Crystal; Space group; Case; Method; Result
tetragonal Co2FePd; P4/mmm; -; MACE-MPA-0 (machine-learned potential); lowest ω_opt(Γ) (< 0 if imaginary) 113.5 cm-1
cubic Ba2MgO6Se; Fm-3m; -; MACE-MPA-0 (machine-learned potential); lowest ω_opt(Γ) (< 0 if imaginary) 127.5 cm-1
tetragonal CaPdSr3; I4mm; -; PET-MAD-S 1.6 (machine-learned potential); lowest ω_opt(Γ) (< 0 if imaginary) 51.92 cm-1
monoclinic Ge2S3Sn4Te3; P2/m; -; PET-MAD-S 1.6 (machine-learned potential); lowest ω_opt(Γ) (< 0 if imaginary) -125.9 cm-1
tetragonal PtRh2Y3; P4/mmm; -; PET-OMAD-S (machine-learned potential); lowest ω_opt(Γ) (< 0 if imaginary) 57.70 cm-1
rhombohedral BiTh; R-3m; -1% axial strain in the [0001] direction; DFT (PBEsol); lowest ω_opt(Γ) (< 0 if imaginary) 52.75 cm-1
PbHg3S2Se2; Fmm2; -; PET-OMat-S (machine-learned potential); lowest ω_opt(Γ) (< 0 if imaginary) 19.18 cm-1
orthorhombic Al5Co6Si; Cmmm; -; SevenNet-l3i5 (machine-learned potential); lowest ω_opt(Γ) (< 0 if imaginary) 126.7 cm-1
BAl4P4As; I-4; -; DFT (PBEsol); "lowest ω_opt(Γ) (< 0 if imaginary) 138.5 cm-1; orientationally averaged electronic relative permittivity εr,∞ 9.682; zero-frequency electronic refractive index (directional average) 3.112"
C4H12Br4CuN2; C2/c; -; r²SCAN+D3(BJ); lowest ω_opt(Γ) (< 0 if imaginary) 27.23 cm-1
tetragonal FeIn3Ir4; P4/mmm; -; hybrid DFT (HSE06); lowest ω_opt(Γ) (< 0 if imaginary) 86.11 cm-1
B2NSb; -; sheet; PET-MAD-S 1.6 (machine-learned potential); lowest ω_opt(Γ) (< 0 if imaginary) 126.2 cm-1
trigonal AgCl6RbSi; P312; -; SevenNet-0+D3(BJ) (machine-learned potential); lowest ω_opt(Γ) (< 0 if imaginary) -26.24 cm-1
Ti3Ta2AlC2; P3m1; -; PET-OMat-S (machine-learned potential); lowest ω_opt(Γ) (< 0 if imaginary) 60.57 cm-1
C4H8N10S8; P-1; -; r²SCAN+D3(BJ); lowest ω_opt(Γ) (< 0 if imaginary) 39.92 cm-1
orthorhombic CuC2N3 (copper(I) dicyanamide); Cmcm; -; PET-MAD-S 1.6+D3(BJ) (machine-learned potential); lowest ω_opt(Γ) (< 0 if imaginary) 22.94 cm-1